{"compound": "UPt₂In₇", "space_group": "I4/mmm, No. 139", "method": "r2SCAN meta-GGA", "average volume per atom [Å³/atom]": 23.1}